[harmonic transition-state theory on RPBE//rev-vdW-DF2] reaction Mo((CH3)3CN)2(N(CH3)2)2* → Mo((CH3)3CN)2(N(CH3)2)* + N(CH3)2* on Si-terminated hexagonal MoSi2(10-11): log10 of the reverse rate constant in s⁻¹ at 300 °C, per site at unit coverages = -5.2, log10 of the reactive sticking coefficient at 300 °C = -20.1
[harmonic transition-state theory on RPBE//rev-vdW-DF2] the reaction CO2* → CO* + O* on Ir(111) precovered with 3.9 C per nm², 1.03 nm² cell (remark: the search may have missed a lower arrangement of the layer): log10 of the reverse rate constant in s⁻¹ at 300 °C, per site at unit coverages = 2.3, log10 of the unblocked reaction probability per gas-surface encounter at 300 °C (no blocking by the layer) = -17.2
[harmonic transition-state theory on optB88-vdW//rev-vdW-DF2] elementary step *SiBr3Cl → *SiBr3 + *Cl on the Si/Ti-terminated (131) facet of TiSi2 (C54 structure, a < b < c) (remark: the same calculation in rev-vdW-DF2 missed its lab check on barriers; it probably has a faster way to split; only an estimate, as no saddle converged; a reactant or product has no intact minimum): log10 of the reverse rate constant in s⁻¹ at 300 °C, per site at unit coverages = -9.4
[harmonic transition-state theory on RPBE//rev-vdW-DF2] the reaction Ti(CH3CH(CH3)O)2* → Ti(CH3CH(CH3)O)(CH3C(CH3)O)* + H* on Al-terminated Al3Ti(110) (remark: the program warned about an electronic state; the barrier may be too low, as DFT didn't follow the whole path): log10 of the reverse rate constant in s⁻¹ at 300 °C, per site at unit coverages = 11.3
[harmonic transition-state theory on RPBE//rev-vdW-DF2] dissociation of adsorbed COH to adsorbed OH and C on the Si termination of PtSi(011) (cell with b < a < c): log10 of the reverse rate constant in s⁻¹ at 300 °C, per site at unit coverages = -7.4
[harmonic transition-state theory on rev-vdW-DF2] Langmuir–Hinshelwood step Zn(C2H5)2F* + MoO2F* → MoO2(C2H5)F* + Zn(C2H5)F* on Mo(110) (remark: this method missed its lab check on barriers; the barrier may be far too high, as the path may not begin at the reactant's lowest pose; only an estimate, as no saddle converged): log10 of the reverse rate constant in s⁻¹ at 300 °C, per site at unit coverages = 3.4
[harmonic transition-state theory on r²SCAN+rVV10//rev-vdW-DF2] SiHF2* dissociation to SiF2* + H* at the (0001) surface of ruthenium (remark: the same calculation in rev-vdW-DF2 missed its lab check on barriers): log10 of the reverse rate constant in s⁻¹ at 300 °C, per site at unit coverages = 12.6
[harmonic transition-state theory on RPBE//rev-vdW-DF2] AlI3* + CuI* → AlI4* + Cu* step on the (001) surface of θ-CuAl2 with Al termination (remark: an adsorbate has partly split; the surface itself rearranges; further bonds break past the saddle): log10 of the reverse rate constant in s⁻¹ at 300 °C, per site at unit coverages = 8.3
[harmonic transition-state theory on RPBE//rev-vdW-DF2] the reaction CH4* → CH3* + H* on Rh(111) precovered with 7.9 CH3 per nm², 1.01 nm² cell (remark: the layer rearranges into a higher form than its reference, and a lower one may exist; the barrier may be too high, as the path starts above the reactants' lowest state; the search may have missed a lower arrangement of the layer): log10 of the reverse rate constant in s⁻¹ at 300 °C, per site at unit coverages = 10.4
[harmonic transition-state theory on RPBE//rev-vdW-DF2] MoO2(NH2)Br* → MoO2(NH)Br* + H* on the Mo/N-terminated β-Mo2N(001) surface (remark: the program warned about an electronic state): log10 of the reverse rate constant in s⁻¹ at 300 °C, per site at unit coverages = 3.6
[harmonic transition-state theory on optB88-vdW//rev-vdW-DF2] the reaction HBr* → Br* + H* on N/Ti-terminated TiN(100) (remark: the same calculation in rev-vdW-DF2 missed its lab check on barriers; no saddle was found on the path; a reactant or product has no intact minimum): log10 of the reverse rate constant in s⁻¹ at 300 °C, per site at unit coverages = 1.9
[harmonic transition-state theory on rev-vdW-DF2] H2O* + I* → HI* + OH* on Si-terminated NiSi2(111) (remark: this method missed its lab check on barriers; no saddle was found on the path): log10 of the reverse rate constant in s⁻¹ at 300 °C, per site at unit coverages = 12.8
[harmonic transition-state theory on optB88-vdW//rev-vdW-DF2] the reaction HCN* → CH* + N* on Si-terminated CoSi2(111) (remark: the same calculation in rev-vdW-DF2 missed its lab check on barriers; the surface itself rearranges): log10 of the reverse rate constant in s⁻¹ at 300 °C, per site at unit coverages = 7.5